The (100) surface of HfMn4As2 (P42/mnm) (3.5 Å film) was studied in PBEsol+DMFT, where its largest paramagnetic-state d-shell local moment at long times equals 3.624 μB and its maximum equal-time d-shell moment equals 3.760 μB.
Within PET-OMat-S (machine-learned potential), substitutional iron on the cobalt site (Fe_Co) in Nb3Mo3CoAl (#146) (1 in 4) is found to have a substitution energy of 0.08 eV.
Substitutional chlorine on the tellurium site (Cl_Te) (next to 3 Au, 1 Sb and 2 Sn) in AuSnSbTe3 (#11) (1 in 12) was studied in HSE06, where its substitution energy equals -0.29 eV.
Within HSEsol, a (001) slab of Co4GaSe8 (#216) (10.0 Å film) is found to have a workfunction of 5.83 eV.
In3Se2 (#166) was studied in PBEsol, where its DOS near EF (about ±0.4 eV) equals 0.297 states/eV per atom.
A (001) slab of UMoC2 (#62) (11.0 Å film) was studied in SCAN+rVV10, where its workfunction equals 4.86 eV.
A (10-10) slab of AuCuSn2 (#164) (3.7 Å film) was studied in LDA, where its DOS near EF (about ±0.2 eV) equals 0.590 states/eV per atom.
Within GAM, Al substituting for Sn in TiSnS4 (Pnc2) (1 in 4) (remark: doubtful: it includes the strain energy of another functional's geometry) is found to have a substitution energy of 0.16 eV.
ScSbTe (#62) was studied in HSEsol, where its theoretical E_gap equals 0.28 eV.
Within r2SCAN, the (110) surface of LiPdH (P4/mmm) (15.6 Å film) is found to have a workfunction of 3.38 eV.
A (100) slab of LaPt2B2C (#139) (9.6 Å film) was studied in PBEsol, where its γ_surf equals 1.94 J m-2.
Within PBEsol, a (100) slab of SnZn2Sb2 (#108) (12.5 Å film) is found to have a mean NN distance of 2.673 Å, a film thickness measured between the outermost atomic centers of 11.63 Å and a min. internuclear distance of 2.540 Å.
Si substituting for Ge in LaCu3Ge2 (P63/mmc) (1 in 12) was studied in r2SCAN, where its DOS near EF (about ±0.4 eV) equals 0.382 states/eV per atom.
Within r2SCAN+SOC, Ga substituting for Al in Y4AlS3 (Cmmm) (1 in 4) is found to have a DOS near EF (about ±0.4 eV) of 0.338 states/eV per atom.
Hf6Zr2CN7 (#47) was studied in r2SCAN+SOC, where its DOS near EF (about ±0.4 eV) equals 0.268 states/eV per atom.
Within MACE-MPA-0 (machine-learned potential), substitutional germanium on the ruthenium site (Ge_Ru) in Ba2LaRuO6 (#148) (1 in 4) (remark: not the ground state) is found to have a substitution energy of -1.61 eV.
SrPt2Zn4 (#136) was studied in HSE06, where its DOS near EF (about ±0.4 eV) equals 0.238 states/eV per atom.
A neutral vacant arsenic site (Va_As) (site 3 of 3) in Ca2Pt3CuAs4 (#115) (30-atom cell) was studied in HSE06, where its DOS near EF (about ±0.4 eV) equals 0.337 states/eV per atom.
Within PET-MAD-S 1.6 (machine-learned potential), SrCaCu2P2 (P-3m1) is found to have an average volume per atom of 19.5 Å^3/atom.
Within r2SCAN+D3(BJ), sudovikovite (PtSe2) is found to have a DOS near EF (about ±0.4 eV) of 0.216 states/eV per atom.
Within LDA, a gallium substitutional (Ga_Ag) (site 2 of 2) in 4H hexagonal Ag (25% Ga) is found to have a DOS near EF (about ±0.4 eV) of 0.235 states/eV per atom.
Cs4ZnCdSb2H2 (#6) was studied in PBEsol, where its nearest-neighbor distance averaged over Cd atoms equals 1.842 Å and its nearest-neighbor distance averaged over Zn atoms equals 1.685 Å.
Pt4S2Se3Te3 (Pm) was studied in rMS-RPBEl, where its DOS near EF (about ±0.4 eV) equals 0.281 states/eV per atom.
A (001) slab of LaPd4Ge2 (#136) (7.9 Å film) was studied in PBEsol, where its DOS near EF (about ±0.2 eV) equals 0.729 states/eV per atom.